Crystal; Case; Method; Remark; Bond length Si-H [Å]; Shortest bond length Si-Si [Å]; Longest bond length Si-Si [Å]
Si(100)-p(2×2) (clean, buckled dimers); "surface Si atom (bonded to H and 3 Si; 0.3 Å below the adsorbate-free surface's top heavy atom) beside reacted EtSH (split into C2H5S (on Si) and H (on Si)), adsorbate coverage of 0.85 per nm²"; r2SCAN+rVV10; other products may be lower; 1.49; 2.36; 2.41